Calculations on tetragonal WSi2 (space group I4/mmm, tetragonal) with r²SCAN yield a ΔHf of -0.3 eV atom⁻¹. When it is measured, the formation enthalpy is -92 kJ/mol (MoSi2-type, C11b, 298 K).
With r²SCAN+rVV10, we obtain for SrMg6In4 (space group P-6m2, hexagonal) a volume per atom of 25 Å3/atom.